First-principles data

HSE06 on r2SCAN+rVV10 geometries predicts that polar orthorhombic (Pca21) HfO2 with Y on 12.5% of the cation sites and compensating vacancies on 3.12% of the O sites (clamped to the polar phase's (001) plane at 0% biaxial strain, in its own lowest orientation, one quasi-random Hf28Y4O62 cell) (remark: not checked against measurements) has an energy above the polar Pca2_1 film of 0.0 meV per formula unit.
PBEsol gives polar orthorhombic (Pca21) ZrO2 (clamped to the polar phase's (011) plane at -1% biaxial strain, in its own lowest orientation) (remark: not checked against measurements) an energy above the polar Pca2_1 film of 0.0 meV per formula unit.
r2SCAN+rVV10 gives t-HfO2:Gd (P42/nmc) with 6.25% Gd on the cation sublattice and 1.56% charge-compensating V_O on the O sublattice (epitaxially strained to the (001) plane of the polar phase at -2% biaxial strain, in its own lowest-energy orientation, single Hf30Gd2O63 SQS) (remark: this method missed its lab check) an energy above the polar Pca2_1 film of 34.5 meV per formula unit.
PBEsol gives polar orthorhombic ZrO2 (space group 29) with cation-site Ga at 12.5% and compensating O vacancies on 3.12% of the O sublattice (epitaxially strained to the (111) plane of the polar phase at 0% biaxial strain, in its own lowest-energy orientation, single Zr28Ga4O62 SQS) (remark: not checked against measurements; the polar phase is strongly distorted; the best-oriented polar phase is strongly distorted) an energy above the polar Pca2_1 film of -1.7 meV per formula unit.
r2SCAN+rVV10 predicts that P42/nmc ZrO2 containing 3.12% uncompensated V_O per O site (constrained to polar-phase (111) (ε_biaxial = 0%), own most stable orientation, Zr32O62 per cell) (remark: this method missed its lab check) has an energy above the polar Pca2_1 film of 19.8 meV per formula unit.
r2SCAN gives N-substituted t-phase ZrO2 (space group P42/nmc), 3.12% of anion sites N, 1.56% of O sites vacant for charge compensation (constrained to polar-phase (001) (ε_biaxial = -2%), own most stable orientation, Zr32O61N2 per cell) (remark: the same calculation in r2SCAN+rVV10 missed its lab check) an energy above the polar Pca2_1 film of 6.6 meV per formula unit.
HSE06 on r2SCAN+rVV10 geometries predicts that P21/c ZrO2 with 12.5% of the cations replaced by Gd, charge-balanced by O vacancies at 3.12% site concentration (epitaxially strained to the (001) plane of the polar phase at +2% biaxial strain, in its own lowest-energy orientation, single Zr28Gd4O62 SQS) (remark: not checked against measurements; a more distorted form of the stress-free polar phase is lower) has an energy above the polar Pca2_1 film of -80.1 meV per formula unit.
LDA gives tetragonal P42/nmc Hf0.5Zr0.5O2 with Ce substituting 12.5% of the cations (epitaxially strained to the (111) plane of the polar phase at +2% biaxial strain, in its own lowest-energy orientation, single Hf14Zr14Ce4O64 SQS) (remark: the same calculation in r2SCAN+rVV10 missed its lab check; the tetragonal cell is distorted, and is tetragonal only on average) an energy above the polar Pca2_1 film of -2.1 meV per formula unit.